{"compound": "CuAlTe2", "space_group": "#156", "system": "biaxial ε_∥ = +0.5%, (0001) plane", "method": "DFT-LDA", "volume [A^3/atom]": 26.3}
{"compound": "NiAuIn", "space_group": "#156", "method": "GGA-PBE", "computed VBM–CBM gap [eV]": 0.00}
{"compound": "WTeO6", "space_group": "#99", "method": "revTPSS", "remark": "doubtful", "hole eff. mass (directional harmonic avg.) [m_e]": 1.492}
{"compound": "BeCdSi2P4", "space_group": "#82", "system": "under 4 GPa pressure", "method": "GGA-PBE", "hole eff. mass (directional harmonic avg.) [m_e]": 0.314}
{"compound": "Sn2PtS3Se3", "space_group": "#8", "system": "+2.4% biaxial strain in (001), no Poisson relaxation", "method": "HSE06@PBE", "computed minimum direct energy gap [eV]": 1.733}
{"compound": "fluorite PrO2", "space_group": "#225", "system": "under 4 GPa pressure", "method": "HSEsol", "net spin moment [μ_B/atom]": 0.33}
{"compound": "Hg5S3SeTe", "space_group": "Imm2", "method": "PET-OMat-S+D3(BJ) (machine-learned potential)", "remark": "without LO-TO splitting", "ω_max(Γ) [1/cm]": 247}
{"compound": "zinc-blende CdS", "space_group": "F-43m", "method": "GW (G0W0@LDA)", "computed VBM–CBM gap [eV]": 1.99, "experimental value": "band gap 2.42 eV (sphalerite, 298 K)"}